First-principles data

gas-phase ligand exchange between AlH2(CH3) and SiH4 to form AlH3 and SiH3CH3
functional: transition-state theory with Eckart tunneling on PW6B95-D3(BJ)//ωB97X-D3(BJ)
remark: not checked against measurements
log10 of the rate constant in cm³ molecule⁻¹ s⁻¹ (100 °C, high-pressure limit): -25.7
log10 of the rate constant in cm³ molecule⁻¹ s⁻¹ (200 °C, high-pressure limit): -23.1
log10 of the rate constant in cm³ molecule⁻¹ s⁻¹ (300 °C, high-pressure limit): -21.4
log10 of the rate constant in cm³ molecule⁻¹ s⁻¹ (400 °C, high-pressure limit): -20.1

the gas-phase protolysis VOCl3 + (CH3)3CNH2 → VO((CH3)3CNH)Cl2 + HCl
functional: transition-state theory with Eckart tunneling on r2SCAN-D4//ωB97X-D3(BJ)
remark: the same calculation in ωB97M-V missed its lab check on rates
log10 of the rate constant in cm³ molecule⁻¹ s⁻¹ (100 °C, high-pressure limit): -19.7
log10 of the rate constant in cm³ molecule⁻¹ s⁻¹ (200 °C, high-pressure limit): -18.8
log10 of the rate constant in cm³ molecule⁻¹ s⁻¹ (300 °C, high-pressure limit): -18.2
log10 of the rate constant in cm³ molecule⁻¹ s⁻¹ (400 °C, high-pressure limit): -17.7

gas-phase reaction between Si(OCH3)4 and NH2 yielding Si(OCH2)(OCH3)3 and NH3 by abstraction
functional: transition-state theory with Eckart tunneling on ωB97M-V//ωB97X-D3(BJ)
log10 of the rate constant in cm³ molecule⁻¹ s⁻¹ (100 °C, high-pressure limit): -16.2
log10 of the rate constant in cm³ molecule⁻¹ s⁻¹ (200 °C, high-pressure limit): -15.7
log10 of the rate constant in cm³ molecule⁻¹ s⁻¹ (300 °C, high-pressure limit): -15.2
log10 of the rate constant in cm³ molecule⁻¹ s⁻¹ (400 °C, high-pressure limit): -14.8

gas-phase reaction Ti(NH2)2Br2 + NH3 → Ti(NH2)3Br + HBr
functional: transition-state theory with Eckart tunneling on ωB97M-V//ωB97X-D3(BJ)
remark: this method missed its lab check on rates
log10 of the rate constant in cm³ molecule⁻¹ s⁻¹ (100 °C, high-pressure limit): -21.4
log10 of the rate constant in cm³ molecule⁻¹ s⁻¹ (200 °C, high-pressure limit): -19.7
log10 of the rate constant in cm³ molecule⁻¹ s⁻¹ (300 °C, high-pressure limit): -18.6
log10 of the rate constant in cm³ molecule⁻¹ s⁻¹ (400 °C, high-pressure limit): -17.8

Al(CH3CH(CH3)O)(CH3O)(CH3)(g) + CH3OH(g) → Al(CH3CH(CH3)O)(CH3O)2(g) + CH4(g)
functional: transition-state theory with Eckart tunneling on ωB97M-V//ωB97X-D3(BJ)
remark: this method missed its lab check on rates; overstated, as the saddle lies below the reactants
log10 of the rate constant in cm³ molecule⁻¹ s⁻¹ (100 °C, high-pressure limit): -13.7
log10 of the rate constant in cm³ molecule⁻¹ s⁻¹ (200 °C, high-pressure limit): -13.9
log10 of the rate constant in cm³ molecule⁻¹ s⁻¹ (300 °C, high-pressure limit): -14.1
log10 of the rate constant in cm³ molecule⁻¹ s⁻¹ (400 °C, high-pressure limit): -14.2

the gas-phase ligand exchange MoCp2Cl2 + BH3 → MoHCp2Cl + BH2Cl
functional: transition-state theory with Eckart tunneling on PW6B95-D3(BJ)//ωB97X-D3(BJ)
remark: not checked against measurements
log10 of the rate constant in cm³ molecule⁻¹ s⁻¹ (100 °C, high-pressure limit): -19.2
log10 of the rate constant in cm³ molecule⁻¹ s⁻¹ (200 °C, high-pressure limit): -18.1
log10 of the rate constant in cm³ molecule⁻¹ s⁻¹ (300 °C, high-pressure limit): -17.3
log10 of the rate constant in cm³ molecule⁻¹ s⁻¹ (400 °C, high-pressure limit): -16.8

the gas-phase protolysis SiClF(CH3)2 + HF → SiClF2CH3 + CH4
functional: transition-state theory with Eckart tunneling on ωB97M-V//ωB97X-D3(BJ)
remark: this method missed its lab check on rates
log10 of the rate constant in cm³ molecule⁻¹ s⁻¹ (100 °C, high-pressure limit): -33.1
log10 of the rate constant in cm³ molecule⁻¹ s⁻¹ (200 °C, high-pressure limit): -29.0
log10 of the rate constant in cm³ molecule⁻¹ s⁻¹ (300 °C, high-pressure limit): -26.3
log10 of the rate constant in cm³ molecule⁻¹ s⁻¹ (400 °C, high-pressure limit): -24.4

the gas-phase protolysis InCp + HBr → InBr + CpH
functional: transition-state theory with Eckart tunneling on PW6B95-D3(BJ)//ωB97X-D3(BJ)
remark: the same calculation in ωB97M-V missed its lab check on rates
log10 of the rate constant in cm³ molecule⁻¹ s⁻¹ (100 °C, high-pressure limit): -16.6
log10 of the rate constant in cm³ molecule⁻¹ s⁻¹ (200 °C, high-pressure limit): -15.8
log10 of the rate constant in cm³ molecule⁻¹ s⁻¹ (300 °C, high-pressure limit): -15.3
log10 of the rate constant in cm³ molecule⁻¹ s⁻¹ (400 °C, high-pressure limit): -14.9

gas-phase reaction SnH3(CH3) + H2 → SnH4 + CH4
functional: transition-state theory with Eckart tunneling on ωB97M-V//ωB97X-D3(BJ)
remark: this method missed its lab check on rates
log10 of the rate constant in cm³ molecule⁻¹ s⁻¹ (100 °C, high-pressure limit): -49.7
log10 of the rate constant in cm³ molecule⁻¹ s⁻¹ (200 °C, high-pressure limit): -42.9
log10 of the rate constant in cm³ molecule⁻¹ s⁻¹ (300 °C, high-pressure limit): -37.7
log10 of the rate constant in cm³ molecule⁻¹ s⁻¹ (400 °C, high-pressure limit): -33.9

the gas-phase protolysis Ta(CH3O)Cl4 + CH3OH → Ta(CH3O)2Cl3 + HCl
functional: transition-state theory with Eckart tunneling on r2SCAN-D4//ωB97X-D3(BJ)
remark: the same calculation in ωB97M-V missed its lab check on rates; overstated, as the saddle lies below the reactants
log10 of the rate constant in cm³ molecule⁻¹ s⁻¹ (100 °C, high-pressure limit): -12.3
log10 of the rate constant in cm³ molecule⁻¹ s⁻¹ (200 °C, high-pressure limit): -12.8
log10 of the rate constant in cm³ molecule⁻¹ s⁻¹ (300 °C, high-pressure limit): -13.1
log10 of the rate constant in cm³ molecule⁻¹ s⁻¹ (400 °C, high-pressure limit): -13.2

the gas-phase protolysis SiI2(CH3)(N(CH3)2) + HI → SiI3N(CH3)2 + CH4
functional: transition-state theory with Eckart tunneling on PBE0-D3(BJ)//ωB97X-D3(BJ)
remark: the same calculation in ωB97M-V missed its lab check on rates
log10 of the rate constant in cm³ molecule⁻¹ s⁻¹ (100 °C, high-pressure limit): -38.5
log10 of the rate constant in cm³ molecule⁻¹ s⁻¹ (200 °C, high-pressure limit): -33.4
log10 of the rate constant in cm³ molecule⁻¹ s⁻¹ (300 °C, high-pressure limit): -30.0
log10 of the rate constant in cm³ molecule⁻¹ s⁻¹ (400 °C, high-pressure limit): -27.6

gas-phase ligand exchange between TiHBr3 and SiH4 to form TiH2Br2 and SiH3Br
functional: transition-state theory with Eckart tunneling on r2SCAN-D4//ωB97X-D3(BJ)
remark: not checked against measurements
log10 of the rate constant in cm³ molecule⁻¹ s⁻¹ (100 °C, high-pressure limit): -26.2
log10 of the rate constant in cm³ molecule⁻¹ s⁻¹ (200 °C, high-pressure limit): -23.2
log10 of the rate constant in cm³ molecule⁻¹ s⁻¹ (300 °C, high-pressure limit): -21.4
log10 of the rate constant in cm³ molecule⁻¹ s⁻¹ (400 °C, high-pressure limit): -20.1

gas-phase protolysis Pt(CH3)2(cod) + (CH3)3CNH2 → Pt((CH3)3CNH)(CH3)(cod) + CH4, cod: 1,5-cyclooctadiene
functional: transition-state theory with Eckart tunneling on ωB97M-V//ωB97X-D3(BJ)
remark: this method missed its lab check on rates
log10 of the rate constant in cm³ molecule⁻¹ s⁻¹ (100 °C, high-pressure limit): -38.1
log10 of the rate constant in cm³ molecule⁻¹ s⁻¹ (200 °C, high-pressure limit): -33.8
log10 of the rate constant in cm³ molecule⁻¹ s⁻¹ (300 °C, high-pressure limit): -30.7
log10 of the rate constant in cm³ molecule⁻¹ s⁻¹ (400 °C, high-pressure limit): -28.5

the gas-phase ligand exchange SiH2(CH3)2 + AlH3 → SiH3CH3 + AlH2(CH3)
functional: transition-state theory with Eckart tunneling on ωB97M-V//ωB97X-D3(BJ)
remark: not checked against measurements
log10 of the rate constant in cm³ molecule⁻¹ s⁻¹ (100 °C, high-pressure limit): -25.9
log10 of the rate constant in cm³ molecule⁻¹ s⁻¹ (200 °C, high-pressure limit): -23.3
log10 of the rate constant in cm³ molecule⁻¹ s⁻¹ (300 °C, high-pressure limit): -21.5
log10 of the rate constant in cm³ molecule⁻¹ s⁻¹ (400 °C, high-pressure limit): -20.3

the gas-phase abstraction Ru(MeCp)2 + CH3 → Ru(cyclo[C(CH2)CHCHCHCH])(MeCp) + CH4
functional: transition-state theory with Eckart tunneling on PW6B95-D3(BJ)//ωB97X-D3(BJ)
remark: not checked against measurements
log10 of the rate constant in cm³ molecule⁻¹ s⁻¹ (100 °C, high-pressure limit): -16.3
log10 of the rate constant in cm³ molecule⁻¹ s⁻¹ (200 °C, high-pressure limit): -15.7
log10 of the rate constant in cm³ molecule⁻¹ s⁻¹ (300 °C, high-pressure limit): -15.2
log10 of the rate constant in cm³ molecule⁻¹ s⁻¹ (400 °C, high-pressure limit): -14.8

gas-phase silylation ScCp2Cl + SiH4 → Sc(SiH3)CpCl + CpH
functional: transition-state theory with Eckart tunneling on PBE0-D3(BJ)//ωB97X-D3(BJ)
remark: not checked against measurements
log10 of the rate constant in cm³ molecule⁻¹ s⁻¹ (100 °C, high-pressure limit): -36.0
log10 of the rate constant in cm³ molecule⁻¹ s⁻¹ (200 °C, high-pressure limit): -29.8
log10 of the rate constant in cm³ molecule⁻¹ s⁻¹ (300 °C, high-pressure limit): -25.9
log10 of the rate constant in cm³ molecule⁻¹ s⁻¹ (400 °C, high-pressure limit): -23.5

gas-phase reaction RuF5 + CH3OH → Ru(CH3O)F4 + HF
functional: transition-state theory with Eckart tunneling on CCSD(T)//ωB97X-D3(BJ)
remark: the same calculation in ωB97M-V missed its lab check on rates; in ωB97M-V at 300 °C it's limited by collisions, so only an upper bound; overstated, as the saddle lies below the reactants; its basis overbinds saddles with such heavy atoms, so the barrier is probably too low
log10 of the rate constant in cm³ molecule⁻¹ s⁻¹ (100 °C, high-pressure limit): -9.4
log10 of the rate constant in cm³ molecule⁻¹ s⁻¹ (200 °C, high-pressure limit): -9.3
log10 of the rate constant in cm³ molecule⁻¹ s⁻¹ (300 °C, high-pressure limit): -9.3
log10 of the rate constant in cm³ molecule⁻¹ s⁻¹ (400 °C, high-pressure limit): -9.3

gas-phase oxidative-addition pathway from Pt(CH3)2(CO) + CH3CH2I to Pt(C2H5)(CH3)2I(CO)
functional: transition-state theory with Eckart tunneling on PW6B95-D3(BJ)//ωB97X-D3(BJ)
remark: the same calculation in ωB97M-V missed its lab check on rates; may be far slower at low pressure; backside and radical paths weren't searched
log10 of the rate constant in cm³ molecule⁻¹ s⁻¹ (100 °C, high-pressure limit): -20.6
log10 of the rate constant in cm³ molecule⁻¹ s⁻¹ (200 °C, high-pressure limit): -19.5
log10 of the rate constant in cm³ molecule⁻¹ s⁻¹ (300 °C, high-pressure limit): -18.8
log10 of the rate constant in cm³ molecule⁻¹ s⁻¹ (400 °C, high-pressure limit): -18.2

gas-phase oxidative addition Ir(acac)(cod) + N2H4 → Ir(acac)(NH2)2(cod), acac: acetylacetonate, cod: 1,5-cyclooctadiene
functional: transition-state theory with Eckart tunneling on ωB97M-V//ωB97X-D3(BJ)
remark: this method missed its lab check on rates; spin-contaminated; may be far slower at low pressure
log10 of the rate constant in cm³ molecule⁻¹ s⁻¹ (100 °C, high-pressure limit): -40.9
log10 of the rate constant in cm³ molecule⁻¹ s⁻¹ (200 °C, high-pressure limit): -35.4
log10 of the rate constant in cm³ molecule⁻¹ s⁻¹ (300 °C, high-pressure limit): -31.7
log10 of the rate constant in cm³ molecule⁻¹ s⁻¹ (400 °C, high-pressure limit): -29.1

gas-phase abstraction Pt(MeCp)(CH3)3 + Br → Pt(cyclo[C(CH2)CHCHCHCH])(CH3)3 + HBr
functional: transition-state theory with Eckart tunneling on PW6B95-D3(BJ)//ωB97X-D3(BJ)
remark: not checked against measurements
log10 of the rate constant in cm³ molecule⁻¹ s⁻¹ (100 °C, high-pressure limit): -12.7
log10 of the rate constant in cm³ molecule⁻¹ s⁻¹ (200 °C, high-pressure limit): -12.7
log10 of the rate constant in cm³ molecule⁻¹ s⁻¹ (300 °C, high-pressure limit): -12.6
log10 of the rate constant in cm³ molecule⁻¹ s⁻¹ (400 °C, high-pressure limit): -12.5

the gas-phase abstraction Ti(CH3)Cl3 + CH3 → Ti(CH3)Cl2 + CH3Cl
functional: transition-state theory with Eckart tunneling on PBE0-D3(BJ)//ωB97X-D3(BJ)
remark: not checked against measurements
log10 of the rate constant in cm³ molecule⁻¹ s⁻¹ (100 °C, high-pressure limit): -19.0
log10 of the rate constant in cm³ molecule⁻¹ s⁻¹ (200 °C, high-pressure limit): -17.6
log10 of the rate constant in cm³ molecule⁻¹ s⁻¹ (300 °C, high-pressure limit): -16.6
log10 of the rate constant in cm³ molecule⁻¹ s⁻¹ (400 °C, high-pressure limit): -16.0

the gas-phase ligand exchange ZrCl4 + BBr3 → ZrBrCl3 + BBr2Cl
functional: transition-state theory with Eckart tunneling on ωB97M-V//ωB97X-D3(BJ)
remark: not checked against measurements
log10 of the rate constant in cm³ molecule⁻¹ s⁻¹ (100 °C, high-pressure limit): -16.0
log10 of the rate constant in cm³ molecule⁻¹ s⁻¹ (200 °C, high-pressure limit): -15.7
log10 of the rate constant in cm³ molecule⁻¹ s⁻¹ (300 °C, high-pressure limit): -15.6
log10 of the rate constant in cm³ molecule⁻¹ s⁻¹ (400 °C, high-pressure limit): -15.4

gas-phase abstraction Ru(MeCp)2 + NH2 → Ru(cyclo[C(CH2)CHCHCHCH])(MeCp) + NH3
functional: transition-state theory with Eckart tunneling on r2SCAN-D4//ωB97X-D3(BJ)
remark: not checked against measurements
log10 of the rate constant in cm³ molecule⁻¹ s⁻¹ (100 °C, high-pressure limit): -13.8
log10 of the rate constant in cm³ molecule⁻¹ s⁻¹ (200 °C, high-pressure limit): -13.7
log10 of the rate constant in cm³ molecule⁻¹ s⁻¹ (300 °C, high-pressure limit): -13.6
log10 of the rate constant in cm³ molecule⁻¹ s⁻¹ (400 °C, high-pressure limit): -13.5

gas-phase abstraction reaction of O atoms with Zn(C2H5)2 to give Zn(CH3CH)(C2H5) and OH
functional: transition-state theory with Eckart tunneling on PBE0-D3(BJ)//ωB97X-D3(BJ)
remark: in ωB97M-V at 300 °C it's limited by collisions, so only an upper bound; overstated, as the saddle lies below the reactants; the pair may be trapped as a complex
log10 of the rate constant in cm³ molecule⁻¹ s⁻¹ (100 °C, high-pressure limit): -9.2
log10 of the rate constant in cm³ molecule⁻¹ s⁻¹ (200 °C, high-pressure limit): -9.2
log10 of the rate constant in cm³ molecule⁻¹ s⁻¹ (300 °C, high-pressure limit): -9.1
log10 of the rate constant in cm³ molecule⁻¹ s⁻¹ (400 °C, high-pressure limit): -9.1